Computed values

Task: estimate the PBE result for A15 V₃Ge (space group Pm3̄n, No. 223).
Answer: shear modulus 48.1 GPa and Young's modulus 133 GPa

Q: What does r2SCAN give for LaIr₃B₂ (space group P6/mmm, No. 191) (spin polarization neglected)?
A: The shear modulus is 115 GPa and the Young's modulus is 299 GPa.

Task: estimate the PBE result for DyMg₃ (space group Fm3̄m, No. 225).
Answer: shear modulus 25 GPa and Young's modulus 62 GPa

Q: What does r2SCAN+rVV10 give for downeyite (SeO₂)?
A: The shear modulus is 15 GPa and the Young's modulus is 38 GPa.

Q: What does r2SCAN+rVV10 give for Na₂BiSb (space group P2₁/c, No. 14)?
A: The shear modulus is 9 GPa and the Young's modulus is 25 GPa.

Q: What does r2SCAN give for Li₅ZnGeAs (space group P6̄m2, No. 187) (spin polarization neglected)?
A: The shear modulus is 38 GPa and the Young's modulus is 88 GPa.

Task: estimate the r2SCAN result for UTa₄N₅ (space group P6₃/mmc, No. 194).
Answer: shear modulus 208 GPa and Young's modulus 497 GPa

Q: What does r2SCAN+rVV10 give for Na₄SiSe₄ (space group P4̄2₁c, No. 114)?
A: The shear modulus is 8.2 GPa and the Young's modulus is 22 GPa.

Task: estimate the r2SCAN result for ScNbF₆ (space group Fm3̄m, No. 225).
Answer: shear modulus 33 GPa and Young's modulus 89 GPa

Q: What does r2SCAN give for Li₄PdCdGe₂ (space group P4̄m2, No. 115)?
A: The shear modulus is 35 GPa and the Young's modulus is 87 GPa.

Q: What does r2SCAN+rVV10 give for K₂BaCu₃As₃ (space group P6̄2m, No. 189)?
A: The shear modulus is 25 GPa and the Young's modulus is 66 GPa.

Task: estimate the r2SCAN result for MnRhIr2Si2 (space group P21/m).
Answer: shear modulus 72 GPa and Young's modulus 194 GPa

Task: estimate the r2SCAN+rVV10 result for LaPdSb (space group F4̄3m, No. 216).
Answer: shear modulus 36 GPa and Young's modulus 96 GPa

Q: What does r2SCAN give for Rb₂LaNb₂O₇Cl (space group P4/mmm, No. 123)?
A: The shear modulus is 31 GPa and the Young's modulus is 80 GPa.

Task: estimate the r2SCAN result for PrAlSi₂ (space group P3̄m1, No. 164).
Answer: shear modulus 41 GPa and Young's modulus 106 GPa

Task: estimate the r2SCAN+rVV10 result for TlHgCl₃ (space group Pnma, No. 62).
Answer: shear modulus 9 GPa and Young's modulus 23 GPa